DFT results

| Crystal | Case | Method | Remark | Barrier to hop into a neighbouring W vacancy [eV] |
|---|---|---|---|---|
| substitutional germanium on an tungsten site in a-W36Si14N50 | mean over sites | DFT (r2SCAN) | not checked against measurements; a learned potential made the glass; some hops end in hardly any well; the glass settled further at some sites; sites were chosen for an easy hop of the host's atom | 0.67 |
| Zn on W's site in amorphous W39Si23N38 | mean over sites | PBEsol on r2SCAN geometries | not checked against measurements; a learned potential made the glass; some hops don't start from their lowest state; sites were chosen for an easy hop of the host's atom | 0.60 |